{"compound": "1T-zirconium diselenide", "space_group": "P-3m1", "method": "vdW-DF2", "E_form [eV per atom]": -1.4}